WCo₈ [I4/mmm, no. 139] / hybrid DFT (HSE06) / enthalpy of formation: 0.00 eV/atom
Cs₂AgAuBr₃Cl₃ [Fmm2, no. 42] / DFT (PBEsol) / enthalpy of formation: -1.10 eV/atom
MgHg2Se3 [Imm2] / DFT (PBEsol) / enthalpy of formation: -0.53 eV/atom
BaNiGa₂ [Cmcm, no. 63] / hybrid DFT (HSE06) (remark: doubtful: it includes the strain energy of another functional's geometry) / enthalpy of formation: -0.46 eV/atom
Zr₅SeO₇ [R3m, no. 160] / BLYP (remark: doubtful: it includes the strain energy of another functional's geometry) / enthalpy of formation: -2.84 eV/atom
Hf₂Zr₃TiIn₂ [Fmmm, no. 69] / DFT (PBEsol) / enthalpy of formation: -0.23 eV/atom
SnGeSSe3 [P3m1] / DFT-LDA (remark: doubtful: it includes the strain energy of another functional's geometry) / enthalpy of formation: -0.25 eV/atom
ordered Ta₀.₈Nb₀.₂W [P4/mmm, no. 123] / DFT (r2SCAN) / enthalpy of formation: -0.09 eV/atom
MoMnGaC [P-3m1, no. 164] / PET-OMat-S (machine-learned potential) / enthalpy of formation: -0.16 eV/atom
ordered CdS₀.₇₅Se₀.₂₅ [Pmn2₁, no. 31] / hybrid DFT (HSE06) / enthalpy of formation: -0.78 eV/atom
Fe₂IrRh₆ [C2/m, no. 12] / MACE-MPA-0 (machine-learned potential) / enthalpy of formation: -0.01 eV/atom
WNi₃Pt₃Cu₅ [Cm, no. 8] / DFT (PBEsol) / enthalpy of formation: -0.10 eV/atom
Pb₅Ge₃O₁₁ [P3, no. 143] / DFT (PBEsol) / enthalpy of formation: -1.45 eV/atom
Sc₂As [P4/nmm, no. 129] / r²SCAN+SOC (remark: doubtful: it includes the strain energy of another functional's geometry) / enthalpy of formation: -1.13 eV/atom
Zr₅Ta₃Co₂Ni₂ [Cm, no. 8] / DFT (r2SCAN) / enthalpy of formation: -0.19 eV/atom
BiB2O4F [P32] / r²SCAN+D3(BJ) / enthalpy of formation: -2.40 eV/atom